Task: estimate the PET-MAD-S 1.6 (machine-learned potential) result for WMo2 (space group P-3m1).
Answer: mean atomic volume 16 A^3/atom